Calculated properties

DFT-r2SCAN gives neutral vanadium on the niobium site in Nb-V-Ga compound NbV$_{2}$Ga$_{2}$ (No. 127) (supercell size: 30 atoms) a near-Fermi-level density of states (DOS, window half-width ≈ 0.4 eV) of 0.574 states/eV per atom.
DFT-r2SCAN gives Zr$_{3}$N (zirconium nitride) (No. 163) a near-Fermi-level density of states (DOS, window half-width ≈ 0.4 eV) of 0.752 states/eV per atom.
DFT-PBEsol gives neutral Hf$_{\mathrm{Al}}$ (site 2 of 3) in Hf-Rh-Al compound HfRh$_{6}$Al$_{5}$ (No. 12) (supercell size: 36 atoms) a near-Fermi-level density of states (DOS, window half-width ≈ 0.4 eV) of 0.415 states/eV per atom.
DFT-PBEsol predicts that neutral V$_{\mathrm{B}}$ in Y$_{2}$Pt$_{2}$Pd$_{4}$B (yttrium platinum palladium boride) (No. 139) (supercell size: 36 atoms) has a near-Fermi-level density of states (DOS, window half-width ≈ 0.4 eV) of 0.237 states/eV per atom.
DFT (LDA) gives Sb$_{\mathrm{Te}}$ (site 3 of 3) in Mo1 Se1 Te3 Zr1 (No. 156) (1/12 substitution) a near-Fermi-level density of states (DOS, window half-width ≈ 0.4 eV) of 0.474 states/eV per atom.
DFT-r2SCAN predicts that Ti$_{5}$CrN$_{6}$ (titanium chromium nitride) (No. 12) (remark: not the ground state) has a near-Fermi-level density of states (DOS, window half-width ≈ 0.4 eV) of 0.391 states/eV per atom, a degree of spin polarisation around E$_{F}$ of 1.80 % and a maximum local spin moment of 2.460 Bohr magnetons.
r²SCAN+rVV10 predicts that Sb substituting for Ge (4-fold site) in GeS (Amm2) (1 in 12) has a near-Fermi-level density of states (DOS, window half-width ≈ 0.4 eV) of 0.145 states/eV per atom.
DFT-r2SCAN predicts that the Sr-Au-Zn compound Sr$_{2}$AuZn$_{3}$ (No. 44) has a near-Fermi-level density of states (DOS, window half-width ≈ 0.4 eV) of 0.592 states/eV per atom.
DFT-PBEsol gives neutral Vac$_{\mathrm{V}}$ in Ti$_{3}$VN$_{4}$ (titanium vanadium nitride) (No. 65) (supercell size: 32 atoms) a near-Fermi-level density of states (DOS, window half-width ≈ 0.4 eV) of 0.435 states/eV per atom.
r²SCAN+SOC predicts that Ga$_{\mathrm{Zn}}$ in Rh-Pt-Zn compound RhPt$_{3}$Zn$_{4}$ (No. 123) (1/16 substitution) (remark: doubtful: the cells may differ in a second way, such as a distortion that only some of them made, so their differences needn't come from the stated change) has a near-Fermi-level density of states (DOS, window half-width ≈ 0.4 eV) of 0.260 states/eV per atom.
DFT-PBEsol predicts that Pt$_{\mathrm{Ni}}$ in Br4 Cl2 Ni1 Rb2 (No. 139) (1/4 substitution) has a near-Fermi-level density of states (DOS, window half-width ≈ 0.4 eV) of 0.256 states/eV per atom.
r²SCAN+rVV10 gives the Mn-Fe-Rh-Al compound MnFeRh$_{4}$Al$_{2}$ (No. 123) a near-Fermi-level density of states (DOS, window half-width ≈ 0.4 eV) of 0.185 states/eV per atom, a degree of spin polarisation around E$_{F}$ of 53.20 % and a maximum local spin moment of 3.907 Bohr magnetons.
DFT-r2SCAN gives neutral Al$_{\mathrm{Ti}}$ in Ti-Pt-Al compound TiPt$_{2}$Al (No. 123) (48-atom supercell at -1% (001) epitaxial strain) a near-Fermi-level density of states (DOS, window half-width ≈ 0.4 eV) of 0.597 states/eV per atom.
DFT-PBEsol predicts that AuCu2GaS4 (I-42m) has a near-Fermi-level density of states (DOS, window half-width ≈ 0.4 eV) of 0.564 states/eV per atom.
DFT-r2SCAN predicts that Pt substituting for Au in NbAu2 (Cmcm) (1 in 24) has a near-Fermi-level density of states (DOS, window half-width ≈ 0.4 eV) of 0.534 states/eV per atom.
r²SCAN+rVV10 gives Ta$_{\mathrm{Ti}}$ in titanium disilicide (TiSi$_{2}$) (No. 153) (1/9 substitution) a near-Fermi-level density of states (DOS, window half-width ≈ 0.4 eV) of 0.352 states/eV per atom.